Cu5La2Ni5 [Pmmm, no. 47]
functional: DFT-r2SCAN
orbital-resolved DOS at EF for La 5d (eV⁻¹ per La atom): 0.42
orbital-resolved DOS at EF for La 4f (eV⁻¹ per La atom): 0.044
orbital-resolved DOS at EF for Ni 3d (eV⁻¹ per Ni atom): 0.36
orbital-resolved DOS at EF for Cu 3d (eV⁻¹ per Cu atom): 0.084

FeHoO6Te [P-31c, no. 163]
functional: r2SCAN+U shifted to the HSE06 gap
refractive index for 589 nm light polarised normal to the c axis: 2.02
refractive index nc at 589 nm: 1.93

Ag2S4TlV [I-42m, no. 121]
functional: DFT-r2SCAN
average Bader charge of Tl: 0.69 e
average Bader charge of Ag: 0.50 e
average Bader charge of V: 1.61 e
average Bader charge of S: -0.82 e

La4PdZn3 [P4/mmm, no. 123]
functional: DFT-r2SCAN
wavelength of the dip in R(λ): 600 nm
R_min at the reflectivity dip: 56 %

MgZrHg2 [P4/mmm]
functional: DFT-r2SCAN
R(450 nm): 57 %
R(550 nm): 54 %
R(633 nm): 52 %
R(650 nm): 51 %

Sc6Co2Si [Immm]
functional: DFT-r2SCAN
B0: 86 GPa

B12H12Lu [C2/c, no. 15]
functional: DFT-r2SCAN
hole eff. mass (a direction): 1.7 mₑ
hole eff. mass (b direction): 24 mₑ

La12Ni6Sn [Im-3, no. 204]
functional: DFT-r2SCAN
calculated electronic band gap Eg with SOC included: 0.00 eV